Computed values

r2SCAN gives the (010) facet of monoclinic cadmium pyrotantalate (Cd2Ta2O7) (C2/m) a surface formation energy of 0.7 J/m^2. the study of a defect (r2SCAN, against HSE06's band edges, with one trapped carrier's self-interaction removed) gives the point defect Ca_Sc in zircon scandium orthovanadate a defect formation energy at mid-gap under the most favorable growth conditions of 1.00 eV. r2SCAN+rVV10 predicts that a tetragonal GaNb3(110) slab (P42/n) has a surface formation energy of 2.2 J/m^2. an estimate of Ce³⁺'s light (r2SCAN+U ΔSCF and a learned potential's force constants, scaled to measurement) gives Sr2LaGaO5 (Fmmm) an estimated Ce³⁺ 5d–4f photoluminescence (PL) energy of 2.19 eV. r2SCAN+rVV10 gives LiZr3In4 (P4/mmm) an elongation of the Wulff shape of 1, a particle flatness (Wulff model) of 1.33, a percentage of total facet area from the dominant form in the equilibrium morphology of 32 %, a weighted surface energy γ̄ (Wulff shape) of 1.252 J/m^2, a formation energy E_f of 5 nm NPs of -0.216 eV/atom and a Wulff crystal sphericity of 0.91. r2SCAN gives the (100) surface of MgHf3N4 (Cmmm) (remark: on the MgHfN2 side of (100), O next to Hf, H to Hf and N) a r2SCAN H2O* dissociation barrier of 0.06 eV and a r2SCAN TS energy for H2O dissociation relative to the gas-phase molecule and clean surface of -0.625 eV. r2SCAN+rVV10 gives orthorhombic calcium metaplumbate (CaPbO3) (Pnma) a calculated density of 7.25 g/cm³, a signed distance to the hull of all other phases (positive above) of 9 meV/atom and a cohesive energy (E_coh) of 4.78 eV/atom. r2SCAN+rVV10 predicts that monoclinic In5TlSe7 (P21/m) has a calculated density of 6.52 g/cm³, a signed distance to the hull of all other phases (positive above) of -10 meV/atom and a cohesive energy (E_coh) of 3.31 eV/atom.